According to ωB97M-V//ωB97X-D3(BJ), the gas-phase dissociative electron attachment e⁻ + Y(OH)(OiPr)2 → Y(OiPr)2 + OH⁻ (remark: not checked against measurements) has a thermodynamic threshold energy at 0 K of 3.62 eV.

At the B2GP-PLYP-D3(BJ)//ωB97X-D3(BJ) level, the gas-phase dissociative electron attachment e⁻ + MnEt(CO)4 → Mn(CO)4⁻ + C2H5 (remark: not checked against measurements) shows a thermodynamic threshold energy at 0 K of -0.32 eV.

At the CCSD(T)//ωB97X-D3(BJ) level, the gas-phase dissociative ionization e⁻ + Sn(NHMe)(NEtMe) → Sn(NHMe)⁺ + NEtMe + 2 e⁻ (remark: not checked against measurements) shows a thermodynamic threshold energy at 0 K of 9.19 eV.

At the PBE0-D3(BJ)//ωB97X-D3(BJ) level, the gas-phase dissociative ionization e⁻ + AsMe2(OSiMe3) → AsMe2⁺ + OSiMe3 + 2 e⁻ (remark: not checked against measurements) shows a thermodynamic threshold energy at 0 K of 11.46 eV.